Simulation summary

| crystal | symmetry | method | remark | result | experimental value |
|---|---|---|---|---|---|
| PbCdSeTe | P3m1 | PBE0@PBE | - | calculated minimum direct band gap 2.619 eV | - |
| LiMgPdAu | F-43m | GGA-PBE | - | volume per atom 16.4 Å³/atom | - |
| NaLaCu10 | P6/mmm | PET-OMat-S (machine-learned potential) | - | lowest Γ-point phonon frequency excluding acoustic modes (imaginary reported as negative) 67.96 1/cm | - |
| Bi2Se3 | Pnma | GGA-PBEsol | doubtful | directionally averaged hole effective mass (harmonic mean) 0.329 m0 | Bi2Se3 (R-3m): hole mass 0.12 m_e |